Computed values

HSE06 gives a Ga_Zr center in monoclinic zirconium(IV) oxide (+2 charge state, S = 3/2, symmetry close to C1) (remark: a lower, rearranged state exists) a net unpaired spin on all gallium atoms combined of -0.01 electrons, a net unpaired spin on all oxygen atoms combined of 3.11 electrons and a net unpaired spin on all zirconium atoms combined of -0.10 electrons.